Simulation summary

The N knock-on in BN (hexagonal BN structure, bonded to 3 B, 192-atom cell at 0 K, at r2SCAN+rVV10's lattice, kicked about 3° off [-1010], 3° from pointing at a bonded neighbour, on a line that passes 0.1 Å from the B atom 1.4 Å ahead, one trajectory after a recoil of 88.7 eV) was studied in r²SCAN molecular dynamics, where its distance of the struck atom from its site (at 291.76 fs) equals 0.04 Å.